compound, symmetry, method, result
hexagonal Ti6CoP2, P-62m, r²SCAN, E_f -0.8 eV atom⁻¹
monoclinic CsLaSiO4, P2_1/m, r²SCAN, 3p-projected electron count per Si site in the occupied bands 0.9; occupied Si 3p band center relative to the valence band maximum -3.16 eV; 2p-projected electron count per O site in the occupied bands 5.0; occupied O 2p band center relative to the valence band maximum -1.60 eV
BaScCr2O8, P-3m1, r²SCAN+U, first-neighbor distance r(Cr–O) 1.63 Å; first-neighbor distance r(Sc–O) 2.08 Å; first-neighbor distance r(Ba–O) 2.82 Å
Li2HgPdF8, Cmmm, r²SCAN, conduction-band effective mass 14.00 m_e
TlCuHgCl5, C2/c, r²SCAN+U+rVV10, energy above the ground-state hull 77 meV atom⁻¹; density 5.06 g/cm^3; energy of formation including the spin-orbit interaction -0.775 eV atom⁻¹
orthorhombic Ca2CuCoN2, Pmmm, r²SCAN, effective mass of electrons along the crystallographic c axis 0.22 m_e; electron mass parallel to the b-axis 0.30 m_e; electron effective mass m_e* along the a direction 2.4 m_e
rhombohedral LaRhIr2Al4, R-3m, r²SCAN, CIELAB lightness L* 76; a* coordinate in CIELAB color space -2; b* 0.00; CIELAB chroma C* 2
Pd4SnSe8, F-43m, r²SCAN, Fermi-level DOS projected onto Pd 4d orbitals (per eV per Pd atom) 0.73; Fermi-level DOS projected onto Sn 5s orbitals (per eV per Sn atom) 0.22; Fermi-level DOS projected onto Sn 5p orbitals (per eV per Sn atom) 0.35; Fermi-level DOS projected onto Se 4p orbitals (per eV per Se atom) 0.71
monoclinic MgMnV2O6, Cm, r²SCAN+U, first-neighbor distance r(V–O) 1.72 Å; first-neighbor distance r(Mg–O) 1.96 Å; first-neighbor distance r(Mn–O) 1.99 Å
Sm2Cr2Fe15, R-3m, r²SCAN, C11 218 GPa; C12 73.4 GPa; C13 101 GPa; C33 221 GPa; C44 73.1 GPa; C14 -1.4 GPa
monoclinic Sr2AmNbO6, P2_1/c, r²SCAN, electron effective mass at 22° from the normal to the bc plane 3.3 m_e; effective electron mass at 2° to the [10−1] direction 3.8 m_e; electron mass parallel to the b-axis 4.7 m_e
Pd2Au3Sn2, C2/m, r²SCAN, interband part of Im ε(ω) at a photon energy of 3 eV 10; interband part of Im ε(ω) at a photon energy of 5 eV 6.2
Cu3TaNbO8, P1, r²SCAN, first-neighbor distance r(Nb–O) 1.85 Å; first-neighbor distance r(Ta–O) 1.86 Å; first-neighbor distance r(Cu–O) 1.91 Å
tetragonal CaPdPtGe2, P4/nmm, r²SCAN, optical reflectivity R at 450 nm 48 %; optical reflectivity R at 550 nm 65 %; optical reflectivity R at 633 nm 70 %; optical reflectivity R at 650 nm 71 %
TiNb2Cu, P4mm, r²SCAN, E_f 0.0 eV atom⁻¹
monoclinic Na2CaI2Br2, C2/m, r²SCAN+rVV10, electron mass parallel to the b-axis 0.38 m_e; effective electron mass at 16° to the [10−1] direction 0.96 m_e; effective electron mass at 23° to the [101] direction 1.4 m_e